## orthorhombic C₇H₅Cl₂NO₂ in P2₁2₁2₁
r2SCAN+rVV10 results
closest H–O contact distance: 0.99 angstrom
closest H–N contact distance: 1.02 angstrom
closest C–H contact distance: 1.08 angstrom
closest C–O contact distance: 1.25 angstrom
C–C nearest-neighbor distance: 1.38 angstrom
closest C–Cl contact distance: 1.73 angstrom

## trigonal Ti₄CP₂N in P3̄m1
r2SCAN results
closest Ti–N contact distance: 2.15 angstrom
closest Ti–C contact distance: 2.17 angstrom
closest Ti–P contact distance: 2.49 angstrom

## monoclinic NaTl₃V₂Cl₉ in C2/m
r2SCAN+U+rVV10 results
closest V–Cl contact distance: 2.37 angstrom
closest Na–Cl contact distance: 2.62 angstrom
closest Tl–Cl contact distance: 3.42 angstrom

## monoclinic Hf₂TiNi₂Pd₂As₄ in Pm
r2SCAN results
closest Ni–As contact distance: 2.34 angstrom
closest Pd–As contact distance: 2.47 angstrom
closest Hf–As contact distance: 2.58 angstrom
closest Ti–As contact distance: 2.64 angstrom

## tetragonal Y₂TiPt₄Ga₃ in P4̄m2
r2SCAN results
closest Pt–Ga contact distance: 2.47 angstrom
closest Ti–Pt contact distance: 2.59 angstrom
closest Y–Ga contact distance: 3.12 angstrom

## tetragonal Sr₂CoGaN in P4/mmm
r2SCAN results
closest Co–N contact distance: 1.78 angstrom
closest Sr–N contact distance: 2.76 angstrom
closest Sr–Ga contact distance: 3.28 angstrom

## rhombohedral LiTi₃Nb(PO₄)₆ in R3
r2SCAN results
closest P–O contact distance: 1.51 angstrom
closest Ti–O contact distance: 1.88 angstrom
closest Nb–O contact distance: 1.95 angstrom
closest Li–O contact distance: 2.07 angstrom

## K3NaIn2Br6 in C2/m
r2SCAN+rVV10 results
closest Na–Br contact distance: 3.07 angstrom
closest K–Br contact distance: 3.20 angstrom
closest In–Br contact distance: 3.26 angstrom

## Ca5Cu2Rh2O12 in P1
r2SCAN results
closest Cu–O contact distance: 1.83 angstrom
closest Rh–O contact distance: 1.92 angstrom
closest Ca–O contact distance: 2.27 angstrom

## orthorhombic YZr₃ in Cmcm
r2SCAN results
Zr–Zr nearest-neighbor distance: 3.22 angstrom
closest Y–Zr contact distance: 3.26 angstrom

## Ca2Rh5AlP2 in P4/mbm
r2SCAN results
closest Rh–P contact distance: 2.34 angstrom
closest Ca–P contact distance: 2.74 angstrom
closest Rh–Al contact distance: 2.75 angstrom

## monoclinic tin(II) phosphate in P2₁/c
r2SCAN results
closest P–O contact distance: 1.53 angstrom
closest Sn–O contact distance: 2.09 angstrom

## orthorhombic Y₃Al₃Ge₂ in Cmcm
r2SCAN results
Al–Al nearest-neighbor distance: 2.43 angstrom
closest Al–Ge contact distance: 2.46 angstrom
closest Y–Al contact distance: 2.99 angstrom
closest Y–Ge contact distance: 2.99 angstrom

## rhombohedral SmUO₄ in R3̄m
r2SCAN+U results
closest U–O contact distance: 2.13 angstrom
closest Sm–O contact distance: 2.42 angstrom

## monoclinic Ag₂Cr₂SnS₆ in C2/m
r2SCAN results
closest Ag–S contact distance: 2.35 angstrom
closest Cr–S contact distance: 2.39 angstrom
closest Sn–S contact distance: 2.53 angstrom

## orthorhombic HfZr₂IrAg₂Al₃ in Amm2
r2SCAN results
closest Ag–Al contact distance: 2.61 angstrom
closest Ir–Al contact distance: 2.62 angstrom
closest Hf–Ir contact distance: 2.68 angstrom
closest Zr–Ir contact distance: 2.74 angstrom

## tetragonal TlPu₂O₂ in I4/mmm
r2SCAN results
closest Pu–O contact distance: 2.31 angstrom
closest Tl–Pu contact distance: 3.51 angstrom

## cubic IrZn₄ in Im3̄m
r2SCAN results
closest Ir–Zn contact distance: 2.47 angstrom

## monoclinic Zn₂SnSb₃ in Cc
r2SCAN+rVV10 results
closest Zn–Sb contact distance: 2.61 angstrom
closest Sn–Sb contact distance: 2.81 angstrom

## rhombohedral ordered ScHf₀.₅Zr₀.₅ in R3m
r2SCAN results
closest Sc–Hf contact distance: 3.17 angstrom
closest Sc–Zr contact distance: 3.20 angstrom

## CaMnIrGe2 in I-4m2
r2SCAN results
closest Ir–Ge contact distance: 2.49 angstrom
closest Mn–Ge contact distance: 2.49 angstrom
closest Ca–Ge contact distance: 3.14 angstrom

## monoclinic Ag₅Ga in C2/m
r2SCAN results
closest Ag–Ga contact distance: 2.82 angstrom

## Ta12O29(AsO4) in C2
r2SCAN results
closest As–O contact distance: 1.68 angstrom
closest Ta–O contact distance: 1.81 angstrom

## trigonal Y₃Ag₂Ga in P3̄m1
r2SCAN results
closest Y–Ag contact distance: 3.12 angstrom
closest Y–Ga contact distance: 3.12 angstrom